1. interstitial O near the interface of amorphous HfO2 on amorphous Al2O3, 5.1 Å into the amorphous Al2O3 from interface 2, bonded to 2 O at charge +2, bonded to 3 Al at charge -2: HISS (remark: one site in one model; includes a wider rearrangement of the stack; the defect moves or rebonds away from this site; not converged with the cell's size; the same calculation in HSE06 missed its lab check) ε(0/-2) − E_VBM, a-HfO2 1.71 eV
2. diamond cubic elemental silicon, Ge-N pair (Ge_{Si}–N_{Si}), M_tot = 1 μ_B at q = 0, M_tot = 0 μ_B at q = -1: HISS (remark: such barriers missed their lab check, and real ones can be far lower) classical electron trapping barrier from configuration-coordinate potential energy curves, defect charge 0 before capture 0.00 eV, Marcus barrier for conduction-band electron capture by the 0 charge state 0.00 eV, Marcus barrier height for hole trapping at the defect with charge -1 0.64 eV
3. ferroelectric orthorhombic hafnium(IV) oxide, Mg-Si pair (Mg_{Hf}–Si_{Hf}), charge -1, spin 1/2, about C1 symmetry, nucleus: O with 1 Si at 1.75 Å and 1 Hf at 2.44 Å, with the most spin: r2SCAN on HSE06 geometries (remark: this charge is never the stable one; the electron may be partly the host's own) oxygen-17 quadrupole coupling constant (QCC) -10.3 MHz, site spin magnetisation (Voronoi-cell integration) 0.692 electrons
4. zincblende gallium monoarsenide, Pd incorporated on the Ga sublattice, charge 0, spin 3/2, about Td symmetry, nucleus: Ga with 4 As at 2.45 Å, 8.01 Å from the atom with the most spin, mean of 12 alike: PBEsol on HSE06 geometries (remark: the ground state is unsure) site spin magnetisation (Voronoi-cell integration) 0.008 electrons
5. near-interfacial C_i defect in the SiO2-on-4H-SiC(1-100) structure, located 1.1 Å inside the amorphous SiO2 layer from interface 1, coordinated by 1 C + 1 O at charge +2 and by 1 O at charge -2: HSE06 (remark: one site in one model; one charge is only metastable; includes a wider rearrangement of the stack; its rebonding leaves an atom further out short of a bond; this method missed its lab check) ε(-1/-2) − E_VBM, a-SiO2 5.65 eV, trap level (-1/-2) below EC of a-SiO2 1.83 eV
6. 3C-carborundum, P-vacancy pair (P_{Si}–V_{Si}), 3C, q = 0, Cs symmetry: r2SCAN (remark: the ground state's spin is unsure) shortest P–C bond length at the defect 1.749 Å, total spin moment m_spin 3 Bohr magnetons
7. α-In2Se3-type monolayer AlInSe3 (Se-Al-Se-In-Se, bottom to top), AbCaB phase, octahedral–octahedral, middle anion central, in-plane lattice held at the polar value, zero at the polar form with the fourfold cation beneath: r2SCAN (remark: not checked against measurements) E − E_polar 392.61 meV per 5-atom cell
8. fluorinated rutile SnO2(110), with 9.3 F per nm², ligand transfer F* + Hhfac → hfac* + HF, which hands hfac to a top Sn atom (originally bonded to 5 O and 1 F), 1.29 nm² cell: RPBE//r2SCAN+rVV10 (remark: r2SCAN+rVV10 missed its lab check on barriers; a lower path may exist; sensitive to the slab's thickness) activation energy from the adsorbed state 1.51 eV, ETS − E_separated reactants 1.85 eV, reverse reaction barrier with the products still adsorbed 0.34 eV
9. In-Zn-O in the amorphous phase (In:Zn at. ratio 1:3), In atom (neighbours O at 2.06, 2.08, 2.10, 2.18 and 2.30 Å; nearest metal Zn at 3.04 Å), pristine structure from quench run 5: r2SCAN (remark: not checked against measurements; a learned potential made the glass) In 1s BE shift (initial state only) vs. mean In BE of the defect-free film 0.00 eV
10. N at the coincidence interface of Cu(001) with TiN(001), most stable interstitial site, one solute atom per 0.83 nm², matched at 13:9 surface cells, rotated by 33.7°, TiN strained by 1.5% and 1.5%: r2SCAN (remark: not checked against measurements; an idealized interface, with no sites tried inside the TiN) solute binding energy relative to an interstitial site in bulk Cu, negative if bound -1.80 eV
11. Pd_4 cluster on the clean TaC(100) surface, lowest-energy geometry found, no chemical reaction with the support: PBEsol (remark: the same calculation in r2SCAN+rVV10 missed its lab check) −E_form per atom of the adsorbed cluster, relative to isolated adatoms (positive = stable) 0.51 eV, reaction energy for cluster(N) → cluster(N−1) + isolated adatom, all adsorbed 0.86 eV, formation energy per atom relative to the bulk metal 0.22 eV, energy released per atom on forming the adsorbed cluster from free gas-phase atoms (positive if exothermic) 4.23 eV, fragmentation energy into adsorbed clusters of 2 and 2 atoms 0.81 eV
12. Ga-Zn-O in the amorphous phase (Ga:Zn at. ratio 5:1), O atom (bonded to 2 Ga and 1 Zn; 2.38 Å from the defect) at an O vacancy holding one H (charge -1; as H on metal; the missing O was bonded to 2 Ga and 2 Zn; nearest metals Zn at 1.6 Å, Ga at 1.8 Å, Ga at 2.1 Å, Zn at 2.2 Å and Ga at 3.2 Å): HSE06 on r2SCAN geometries (remark: such values missed their lab check; a learned potential made the glass; metals trap two of the electrons) ¹⁷O quadrupolar coupling constant C_Q 5.81 MHz